Computed values

compound  symmetry  case  functional  remark  mixing energy [meV atom⁻¹]  alloy interaction parameter [eV per shared site]  density ρ [g/cc]  volume expansion relative to Vegard's rule [%]
Cu0.5Ag0.5AlS2  #122  substitutionally disordered alloy  DFT-r2SCAN  -  13.8  0.221  3.72  -0.2
Ba0.5Sr1.5ZnWO6  #225  substitutionally disordered alloy  DFT-r2SCAN  The cell didn't keep the structure that is given, since the atoms of one kind of site moved 0.25 Å together, so its values are those of a distorted form  -1.9  -0.051  7.11  -0.1
BiSb3Te3  #166  substitutionally disordered alloy  r2SCAN+rVV10  -  2.8  0.026  6.90  0.3
Pb0.933Ge0.067Se  #225  substitutionally disordered alloy  r2SCAN+rVV10  -  6.8  0.220  8.02  0.9